Computed values

With HSE06, we obtain for PbMg2CdZn2Se6 [#8] (remark: doubtful: the cell and its end members may not have kept one structure) an E_mix (ref. PbCd3Zn2Se6 and PbMg3Zn2Se6, both Cm) of -2.449 meV per atom.